At the r2SCAN+rVV10 level, monoclinic TaOI₂Br in Cm shows a volume of 30 Å^3/atom.